ordered HgSe0.4Te0.6 (R3m, #160), (001) biaxial strain, ε = +3% by DFT (PBE) -> lowest optical-branch frequency at the BZ center (negative for an imaginary mode) 15.11 cm-1
Na6SbBi (P-6m2, #187), +2% uniaxial deformation along [0001] by PET-MAD-S 1.6 (machine-learned potential) -> lowest optical-branch frequency at the BZ center (negative for an imaginary mode) 48.21 cm-1